DFT results

crystal  space group  method  real permittivity ε′ at 633 nm  imaginary part of the relative permittivity at 633 nm
ScZrZn  Cmcm  r²SCAN  -6.4  16
SrGaF6  R-3m  r²SCAN  0.75  0.22
Ru2AlSi  Fm-3m  r²SCAN  4.5  3.5
BaRh2GeP  I4mm  r²SCAN  4.1  13
ScNi2RuC  P4/mmm  r²SCAN  7.5  23
Ca2RhSnGe  C2/m  r²SCAN  3.2  19
Zr2BS  R-3m  r²SCAN  8.9  12
Mg2Ga7Al2  P-1  r²SCAN  -27  37
AgIn2  I41/amd  r²SCAN  -30  19
CaY2Al6  P6/mmm  r²SCAN  4.5  23
La2PtAg  P4/mmm  r²SCAN  2.5  15
ZrRhP  P21/m  r²SCAN  13  25
BaPdIn2Ge  I4mm  r²SCAN  2.9  22
Cu2CdMnS4  I-42m  r²SCAN  2.6  0.85
NbWNi6  Pmm2  r²SCAN  11  37
TaCu4Zn5  P4/mmm  r²SCAN  -9.0  8.6